Calculated properties

Within r2SCAN meta-GGA, the point defect Hf_i in monoclinic HfO2 (net spin moment: 1 μB for charge +1, 0 μB for charge 0, metastable defect configuration for charge +1) (remark: the host also self-traps holes; such values missed their lab check) is found to have a 0 K emission peak width (FWHM) for capture of a VBM hole by the 0 charge state of 0.42 eV.
The point defect Mo_Si in 4H-SiC (Si(k) site, total magnetization 1 μ_B (q = +1) and 2 μ_B (q = 0)) was studied in r2SCAN meta-GGA (remark: such values missed their lab check), where its free-to-bound emission linewidth at 0 K (electron capture in charge state +1) equals 0.38 eV and its 0 K emission peak width (FWHM) for capture of a VBM hole by the 0 charge state equals 0.38 eV.